Computed values

Au4GeP10 in #160, neutral P-on-Au antisite defect (4-fold site), 30-atom supercell, referenced to the pure elements
functional: SevenNet-l3i5 (machine-learned potential)
formation energy E_f: 1.68 eV

Y3Pd8Cu in #8, neutral interstitial C, 36-atom supercell, referenced to the pure elements
functional: optB88-vdW
remark: doubtful: it includes the strain energy of another functional's geometry
formation energy E_f: 1.14 eV

Ga3PAsSb in #1, neutral vacancy on the P sublattice (site 1 of 2), 24-atom supercell, referenced to the pure elements
functional: SOGGA
formation energy E_f: 2.78 eV

La2ZnVO6 in #148, neutral vanadium-on-La antisite defect, 30-atom supercell, referenced to the pure elements
functional: PBEsol
formation energy E_f: 4.60 eV

Mg4Ag3 in #148, neutral vacancy on the Ag sublattice, supercell of 28 atoms, under silver-rich conditions
functional: PBEsol
formation energy E_f: 0.83 eV

Ta2W3Mo2 in #12, neutral interstitial N, 28-atom supercell, referenced to the pure elements
functional: HSE06
remark: doubtful: it includes the strain energy of another functional's geometry
formation energy E_f: -0.53 eV

YPt2Al3 in #164, neutral vacancy on the Pt sublattice, 54-atom supercell, referenced to the pure elements
functional: PBEsol
formation energy E_f: 2.56 eV

double perovskite K2LiAlH6, neutral vacancy on the H sublattice, 40-atom supercell, referenced to the pure elements
functional: HSE06
remark: doubtful: it includes the strain energy of another functional's geometry
formation energy E_f: 1.43 eV

SrIr2Zn in #166, neutral vacancy on the Ir sublattice, 32-atom supercell, referenced to the pure elements
functional: PBEsol
formation energy E_f: 0.80 eV

Co2Al3Si in #227, neutral interstitial C, 24-atom supercell, referenced to the pure elements
functional: PBEsol
formation energy E_f: 2.59 eV

Sc3Ru2IrAl3 in #189, neutral vacancy on the Ru sublattice, 27-atom supercell, referenced to the pure elements
functional: SOGGA
formation energy E_f: 0.97 eV

NaAu3HfTe4 in #215, neutral vacancy on the Na sublattice, 36-atom supercell, referenced to the pure elements
functional: PET-OMAD-S+D3(BJ) (machine-learned potential)
formation energy E_f: 0.90 eV